Formula; Space group; Functional; Calculated energy band gap [eV]
Fe2 Mn1 Ni6 Pt3; Pmm2, No. 25; DFT (r2SCAN); 0.00